First-principles data

Calculations on ZrTi2GeO8 (space group Cm) (at 2.5 GPa) with r2SCAN yield a theoretical Eg of 2.98 eV.